DFT results

[r²SCAN] NiAl in Pm-3m, Sb migration by the vacancy mechanism, starting from Sb on Ni's site and a vacancy of Ni, whose lowest pair has Sb moved to Al's site: transition-state antimony magnetic moment = 0 μ_B, defect relaxation volume in the saddle-point configuration = 17.9 Å^3, d_min(Sb-Ni) at the TS = 2.39 angstrom, d_min(Sb-Al) at the TS = 2.73 angstrom